formula  symmetry  system  method  remark  result
monoclinic N1 S1 Sc4  C2/m  -  DFT-r2SCAN  -  calculated band gap 0.00 eV
(112̄0) hexagonal Be1 Na1 P1 surface  P6₃/mmc  9.2 Å film  DFT-HSE06  -  surface energy 1.00 J/m2
(110) orthorhombic As4 Cu1 Pd1 Sr2 surface  Amm2  7.9 Å film  vdW-DF3-opt1  -  density of states within about 0.2 eV of the Fermi level 0.461 states/eV per atom
tetragonal Al3 Ni2 Ta1  P4/mmm  -  BEEF-vdW  -  density of states within about 0.4 eV of the Fermi level 0.393 states/eV per atom
(001) orthorhombic Cl5 Cs2 Ir1 O1 surface  Cmcm  8.6 Å film  DFT-PBEsol  -  largest spin moment on one atom 0.755 μB
tetragonal Au2 Cu1 Ta1  P4/mmm  -  DFT-r2SCAN  -  density of states within about 0.4 eV of the Fermi level 0.513 states/eV per atom
cubic Cu7 Rh1  Fm3̄m  neutral vacant Cu site (next to 10 Cu and 2 Rh), 32-atom cell  DFT-HSE06  -  density of states within about 0.4 eV of the Fermi level 0.316 states/eV per atom
Ag1 Au5  -  (101̄0)-cut slab, about 9 Å thick ({11-20} on the underlying hexagonal axes), with Mg for the outermost Au  optPBE-vdW  doubtful  density of states within about 0.2 eV of the Fermi level 0.380 states/eV per atom
(110) cubic Al1 Cl6 Fr2 K1 surface  Fm3̄m  11.2 Å film  DFT-r2SCAN  -  electron affinity 1.88 eV
(110) tetragonal Hf1 P2 Sc1 surface  I4₁/amd  7.4 Å film  DFT-HSE06  -  calculated band gap 0.00 eV
GdF3  Pnma  (010) surface, 7.0 Å film  DFT-PBEsol  -  largest spin moment on one atom 6.876 μB
tetragonal Hf1 N2 V1  P4/mmm  -  RPA@PBEsol  doubtful: it includes the strain energy of another functional's geometry  energy of mixing from HfN and VN in the Fm-3m structure 26.45 meV/atom
(001) monoclinic Ge4 Ir2 Pt1 surface  C2/m  11.3 Å film  DFT-r2SCAN  -  surface energy 1.44 J/m2
Mg4YCu  Cmmm  Ca substituting for Mg (site 6 of 6), 1 in 32  r2SCAN+rVV10  doubtful: it includes the strain energy of another functional's geometry  substitution energy 0.36 eV
orthorhombic Mg2 N3 P1  Cmc2₁  Pb-for-P substitution, 1 in 8  DFT-r2SCAN  -  lattice constant a 9.837 Å; lattice constant b 5.679 Å; lattice constant c 4.835 Å; mean distance from the doped site to its 4 nearest neighbours 2.097 Å; change in volume per atom 4.393 %
tetragonal Ba1 Pd1 Si3  I4mm  -  MS-PBEl  -  density of states within about 0.2 eV of the Fermi level 0.374 states/eV per atom